| compound | case | method | remark | isotropic ¹⁹F hyperfine coupling constant [MHz] | anisotropic ¹⁹F hyperfine constant b (A∥ = a + 2b) [MHz] |
|---|---|---|---|---|---|
| 4H-SiC | F_C-Be_Si associate, 4H polytype, charge 0, spin 1/2, on the hexagonal site of Si and the quasi-cubic site of C, about C1 symmetry, nucleus: F with 2 Si at 1.85 Å, part of the defect, 2.58 Å from the atom with the most spin | HSE | this charge is never the stable one; in a test radical the isotropic part was over 25% off the all-electron value | 1444 | 58.4 |
| hafnon (HfSiO₄) | P_Si-F_O associate, charge +1, spin 1/2, about Cs symmetry, nucleus: F with 2 Hf at 2.08 to 2.22 Å and 1 O at 2.38 Å, part of the defect, 2.62 Å from the atom with the most spin | PBEsol on HSE06 geometries | this charge is never the stable one; in a test radical the isotropic part was over 25% off the all-electron value | 2.15 | 2.52 |